Calculated properties

B3GaN2P2 (space group #8), +1% (001) biaxial strain by PBE+D3(BJ) => density of states within about 0.4 eV of the Fermi level 0.095 states/eV per atom, energy relative to the unstrained cell 2.147 meV/atom, mean in-plane stress, positive in tension 3.089 GPa